{"formula": "migration of titanium in the plane of the coincidence interface between Cu(111) and the N-terminated (111) face of TiN", "case": "4:3 surface unit cells, twist angle 30°, in-plane strain in TiN of -2.4% and -2.4%", "xc": "RPBE", "remark": "the same calculation in r2SCAN missed its lab check; an idealized interface", "segregation energy from its most stable site in bulk Cu (negative if bound) [eV]": -2.85}